{"compound": "TiSi2", "space_group": "Cmcm, No. 63", "system": "chlorine-for-silicon substitution (ClSi), Wyckoff 4c site of Si, shortest interatomic distance 2.51 Å (to Si)", "method": "r2SCAN + defect scattering theory", "remark": "not checked against measurements", "isotropic average of the dilute-limit defect resistivity per at.% [μΩ cm per at.%]": 48.9, "specific residual resistivity along the a axis (dilute limit) [μΩ cm per at.%]": 22.8, "specific residual resistivity along the b axis (dilute limit) [μΩ cm per at.%]": 105, "c-axis residual resistivity per atomic percent in the dilute limit [μΩ cm per at.%]": 19.2}
{"compound": "amorphous InGaZnO4 (cooled at 270 K/ps)", "system": "O atom (neighbours Zn at 2.01 Å (which has 3 O), Ga at 2.02 Å (4 O), Zn at 2.08 Å (4 O), In at 2.19 Å (5 O); 2.51 Å from the defect) at an O vacancy holding one H (charge +1; as H on metal; the missing O was bonded to 1 In, 1 Ga and 1 Zn; nearest metals Ga at 1.8 Å, Zn at 1.9 Å, In at 2.2 Å, Zn at 3.2 Å and Ga at 3.2 Å)", "method": "r2SCAN", "remark": "such values missed their lab check; a learned potential made the glass", "¹⁷O quadrupole coupling constant (C_Q) [MHz]": 5.82, "asymmetry parameter η of the electric field gradient tensor": 0.25}
{"compound": "amorphous phase of In-Ga-Zn-O with 1:1:4 cation stoichiometry", "system": "O atom (neighbours Zn at 2.05 Å (which has 5 O), Zn at 2.05 Å (4 O), In at 2.15 Å (5 O), In at 2.22 Å (4 O); 2.39 Å from the defect) at an O vacancy (charge +1; the missing O was bonded to 2 In and 2 Zn; nearest metals In at 1.7 Å, Zn at 2.0 Å, Zn at 2.3 Å, Ga at 3.0 Å and In at 3.1 Å)", "method": "r2SCAN", "remark": "not checked against measurements; a learned potential made the glass; this form is never the stable one in HSE06", "¹⁷O isotropic hfcc [MHz]": -37.7, "principal ¹⁷O hyperfine coupling constant of smallest magnitude [MHz]": -26.9, "¹⁷O hyperfine coupling A_yy (intermediate-magnitude principal value) [MHz]": -27.1, "oxygen-17 principal hyperfine parameter A of largest magnitude [MHz]": -59.2}
{"compound": "Ru2CaGe2", "space_group": "I4/mmm, No. 139", "system": "r2SCAN-relaxed structure", "method": "r2SCAN+SOC", "product of bulk resistivity and electron mean free path for current along a, with constant mean free path [×10⁻¹⁶ Ω m²]": 19.6, "ρ₀λ product along c (constant mean free path approximation) [×10⁻¹⁶ Ω m²]": 41.6, "resistivity times electron mean free path (same λ for all states, from the directional mean of the conductivity) [×10⁻¹⁶ Ω m²]": 23.8}